Calculated properties

Q: What does DFT (r2SCAN) give for the (100) surface of orthorhombic Mg₂InBi (space group Pmmn) (film 10.6 angstroms in thickness) (remark: doubtful: the cells may differ in a second way, such as a distortion that only some of them made, so their differences needn't come from the stated change)?
A: The surface energy is 0.28 J m⁻².

Task: estimate the DFT (LDA) result for the (112̄0) surface of trigonal Al₂BP₂As (space group P3m1) (film 7.4 angstroms in thickness) (remark: doubtful: it includes the strain energy of another functional's geometry).
Answer: surface energy 0.96 J m⁻²

Task: estimate the DFT (r2SCAN) result for the (001) surface of orthorhombic Pd₆CuAl₂ (space group Fmmm) (film 18.2 angstroms in thickness).
Answer: surface energy 1.64 J m⁻²

Q: What does vdW-DF3-opt1 give for the (101̄0) surface of hexagonal TiRhGe (space group P6₃/mmc) (film 11.2 angstroms in thickness) (remark: doubtful: it includes the strain energy of another functional's geometry)?
A: The surface energy is 2.15 J m⁻².

Task: estimate the optB88-vdW result for the (010) surface of monoclinic Li₂Ba₂ZrS₅ (space group C2/m) (film 8.0 angstroms in thickness) (remark: doubtful: it includes the strain energy of another functional's geometry).
Answer: surface energy 0.70 J m⁻²

Task: estimate the hybrid DFT (HSE06) result for the (010) surface of monoclinic Ti₂NbC (space group C2/m) (film 10.6 angstroms in thickness) (remark: doubtful: it includes the strain energy of another functional's geometry).
Answer: surface energy 2.71 J m⁻²

Q: What does DFT (r2SCAN) give for the (101̄0) surface of hexagonal CsNiI₃ (space group P6₃/mmc) (film 13.7 angstroms in thickness) (remark: not the ground state)?
A: The surface energy is 0.10 J m⁻².

Task: estimate the DFT (r2SCAN) result for the (101) surface of tetragonal Pt₄AgZn₅ (space group P4/mmm) (film 8.4 angstroms in thickness).
Answer: surface energy 1.65 J m⁻²

Task: estimate the DFT (r2SCAN) result for the (10-10) surface of La6In2Sb (space group P-62m) (22.6 Å film).
Answer: surface energy 0.90 J m⁻²

Q: What does GAM give for the (110) surface of tetragonal Mg₃ScNi₄ (space group P4/mmm) (film 6.5 angstroms in thickness) (remark: doubtful: it includes the strain energy of another functional's geometry)?
A: The surface energy is 1.53 J m⁻².

Task: estimate the hybrid DFT (HSE06) result for the (110) surface of tetragonal Sc₅IrPt₄ (space group P4/mmm) (film 9.3 angstroms in thickness) (remark: doubtful: it includes the strain energy of another functional's geometry).
Answer: surface energy 1.36 J m⁻²

Task: estimate the vdW-DF3-opt2 result for the (101) surface of tetragonal CuAl₅ (space group P4/mmm) (film 13.6 angstroms in thickness) (remark: doubtful: it includes the strain energy of another functional's geometry).
Answer: surface energy 1.16 J m⁻²

Task: estimate the BLYP result for the (010) surface of K2N2F (space group C2/m) (3.8 Å film).
Answer: surface energy 0.28 J m⁻²

Task: estimate the PET-OMAD-S (machine-learned potential) result for the (100) surface of tetragonal AuSn₅Sb₄ (space group I4/mmm) (film 6.4 angstroms in thickness).
Answer: surface energy 0.58 J m⁻²

Q: What does r2SCAN+D3(BJ)-ATM give for the (010) surface of monoclinic Ag₂CdSiSSe₃ (space group Cm) (film 8.2 angstroms in thickness)?
A: The surface energy is 0.51 J m⁻².

Q: What does DFT (r2SCAN) give for the (100) surface of tetragonal Ba₂SrFeO₆ (space group I4/m) (film 11.8 angstroms in thickness) (remark: doubtful)?
A: The surface energy is 0.88 J m⁻².